First-principles data

PBEsol run on monoclinic K₄HCl₂Br in P2/m (remark: without LO-TO splitting) finished: maximum zone-center phonon frequency (no LO-TO splitting) = 455 cm-1
PET-OMat-S (machine-learned potential) run on HfTiZn4Al2 in P-6m2 (remark: without LO-TO splitting) finished: maximum zone-center phonon frequency (no LO-TO splitting) = 301 cm-1
r²SCAN run on monoclinic CaPdO₃ in C2/m (remark: without LO-TO splitting) finished: maximum zone-center phonon frequency (no LO-TO splitting) = 638 cm-1
HSE06 run on cubic Pt₃InC in Pm3̄m (remark: without LO-TO splitting) finished: maximum zone-center phonon frequency (no LO-TO splitting) = 364 cm-1